Computed values

Q: What does a learned potential, in random cells that it relaxed and DFT didn't give for ZnMg4O5 [No. 12] (pair: Mg Zn)?
A: The MLIP ordering energy (MLIP-relaxed cells, no DFT relaxation) is 0.0 meV atom⁻¹.

Task: estimate the a learned potential, in random cells that it relaxed and DFT didn't result for GaCuTeS [No. 9] (pair: S Te).
Answer: MLIP ordering energy (MLIP-relaxed cells, no DFT relaxation) 16 meV atom⁻¹

Task: estimate the a learned potential, in random cells that it relaxed and DFT didn't result for CoCrGe [No. 194] (pair: Co Cr).
Answer: MLIP ordering energy (MLIP-relaxed cells, no DFT relaxation) 88 meV atom⁻¹

Q: What does a learned potential, in random cells that it relaxed and DFT didn't give for GaMg6Ge2 [No. 71] (pair: Ga Ge)?
A: The MLIP ordering energy (MLIP-relaxed cells, no DFT relaxation) is -1 meV atom⁻¹.